First-principles data

Cd2GeO4 (I-42m)
functional: GW (G0W0@HSE06)
theoretical smallest direct gap: 3.843 eV

ordered Mg0.75Hg0.25S (P-43m), -2.25% uniaxial strain along [001]
functional: PET-OMAD-S (machine-learned potential)
volume: 23.1 Å³/atom

F8MgNbO2V (Cm), +3.6% uniaxial strain along [100]
functional: PBEsol+DMFT
theoretical band gap: 2.50 eV

B4NP2Sb (P-4m2)
functional: GFN1-xTB (tight binding)
theoretical smallest direct gap: 1.213 eV

OPb (I4/m), +3.6% shear strain between [100] and [001]
functional: r2SCAN+rVV10
mean distance to the nearest neighbour: 2.221 Å
shortest distance from O to its first shell of neighbours: 2.220 Å
longest distance from O to its first shell of neighbours: 2.232 Å

ordered In0.5Ga0.5S (R3m)
functional: rev-vdW-DF2
elastic constant C13: 11.55 GPa
elastic constant C33: 33.81 GPa
elastic constant C44: 9.71 GPa
Poisson's ratio (Hill average): 0.253

Nb2AuC (R-3m), +0.5% biaxial strain in the (10-10) plane
functional: LDA
volume: 14.5 Å³/atom

CaPr2S3 (P-3m1), on the lattice of CaLu2S3
functional: PBEsol
mean distance to the nearest neighbour: 2.687 Å
mean distance from the Pr site to its 6 nearest neighbours: 2.719 Å

ScSbSe3 (P21/m)
functional: r²SCAN
remark: doubtful: this method may have relaxed the cell to another structure than the given one
volume: 28.6 Å³/atom

MgS5SeZn5 (Cm)
functional: PET-OMAD-S (machine-learned potential)
shear modulus (Hill average): 28.59 GPa
Young's modulus (Hill average): 75.43 GPa
Poisson's ratio (Hill average): 0.319
longitudinal speed of sound in a polycrystal: 5.163 km/s
transverse speed of sound in a polycrystal: 2.662 km/s
elastic Debye temperature: 325.6 K

Cd2S5SeZn4 (P1), +1% uniaxial strain along [001]
functional: r²SCAN
lattice constant a: 6.806 Å
lattice constant b: 6.823 Å
lattice constant c: 6.930 Å
density: 4.578 g/cm³
mean distance to the nearest neighbour: 2.377 Å
shortest distance from S to its first shell of neighbours: 2.322 Å

LuN3W (P2_1/m)
functional: PET-OMAD-S (machine-learned potential)
remark: without LO-TO splitting
highest zone-center phonon frequency: 924 cm-1

MgO6S2 (R3)
functional: rVV10
formation energy: -1.62 eV/atom

Sc2O3 (C2/m)
functional: DD-RSH-CAM
theoretical smallest direct gap: 7.393 eV
expt.: Sc2O3 (Ia-3): band gap 5.9 eV (single crystal)

ordered Mg0.4Zn0.6O (Cm)
functional: PBEsol
remark: doubtful
hole mass (harmonic mean over directions): 0.719 m_e

Ba2SrP2O6 (C2/m), on the lattice of Ba2SrB2O6
functional: r²SCAN
theoretical smallest direct gap: 0.513 eV

CsScSe2 (R3m)
functional: PBEsol
volume: 28.0 Å³/atom

Au2CuIr6Ta3 (Immm)
functional: r²SCAN
volume: 15.2 Å³/atom

RhScTe (F-43m), +2.25% biaxial strain in the (001) plane, other dimensions held
functional: HSE06
remark: without LO-TO splitting
highest zone-center phonon frequency: 217 cm-1

LaSb2SrZn2 (P-3m1), on the lattice of SrLaCu2Sb2
functional: r²SCAN
resistivity from phonons at 300 K (in the basal plane): 65.49 μΩ cm
resistivity from phonons at 300 K (along c): 69.95 μΩ cm
electron-phonon coupling constant λ: 0.598
electrons' mean free path at 300 K: 3.426 nm

AlGaN3Sc (Imm2), +0.75% uniaxial strain along [010]
functional: revPBE0
theoretical band gap: 3.70 eV

CuGaIrPt (F-43m)
functional: PBEsol
volume: 13.4 Å³/atom

ordered Cd0.5Hg0.5S (P3m1), 2 + 2 superlattice
functional: Stillinger-Weber (force field)
volume: 25.0 Å³/atom

Ag2Al2La (I4/mmm), at 3 GPa
functional: HSE06
theoretical band gap: 0.00 eV